compound & symmetry & system & theory & remark & average volume per atom [Å3/atom] \\
\hline
LaBiScAlO6 & P4/n, No. 85 & - & PBEsol & - & 12 \\
TlInBi2 & P4/mmm, No. 123 & - & PBE & - & 31 \\
GaAl7P8 & Pm & +1% uniaxial strain along [010] & PET-MAD-S 1.6 (machine-learned potential) & - & 21 \\
ordered Na0.5Li0.5FeF3 & Amm2, No. 38 & +0.5% strain applied along the [100] axis & SevenNet-l3i5 (machine-learned potential) & doubtful: it relaxed to a cell whose proportions differ from the given one's by over 8% & 12 \\